r2SCAN predicts that a (11-20) slab of GaAlSbAs (space group #160) (t$_{film}$ = 4.2 Å) has a surface energy of 0.53 J m⁻².

PBE gives a neutral La vacancy (VLa) in La$_4$Mg$_3$Zn (space group #229) (32 atoms/cell) a D(E) averaged from about 0.4 eV below to about 0.4 eV above E$_F$ of 1.058 states/eV per atom.